We ran hybrid DFT (HSE06) on three-coordinate F in the HfO2 layer of a HfO2 (4.6 nm)/SiO2 (1.6 nm) gate stack with an interface dipole of +0.2 V and found that its Eb is 0.000 eV.